{"compound": "Ag2In2Te3Se", "space_group": "C2", "method": "r2SCANh", "calculated least direct gap [eV]": 1.03, "density [g/cm³]": 5.82, "energy above competing phases [meV/atom]": 7}
{"compound": "ZrSiO₄", "space_group": "I4₁/amd", "method": "r2SCAN's bands and phonons, by Fröhlich's formula", "Fröhlich coupling α of the more strongly coupled carrier, with r2SCAN's phonons": 4.7}
{"compound": "Ti3VAl2N2", "space_group": "P3m1", "method": "r2SCAN", "volume [Å³ per atom]": 12.7}
{"compound": "NiO", "space_group": "Fm3̄m", "lab value": "formation enthalpy = -244 kJ/mol (298 K)", "method": "r2SCAN+U+rVV10", "formation energy [eV per atom]": -1.23}
{"compound": "Rh3AuZn4", "space_group": "Pmmm", "method": "r2SCAN", "shear modulus [GPa]": 73, "Young's modulus [GPa]": 192}
{"compound": "Th₄Si₃S", "space_group": "I4/mmm", "method": "r2SCAN", "calculated band gap [eV]": 0.00}
{"compound": "Ca7MgZr8(BO3)16", "space_group": "R-3", "method": "PBE0", "formation energy [eV per atom]": -3.04}
{"compound": "HgZn3O4", "space_group": "Pmn21", "system": "Li on Zn's site", "method": "the study of a defect (r2SCAN, against HSE06's band edges)", "defect's formation energy in mid-gap, under the growth that favours it [eV]": 1.30}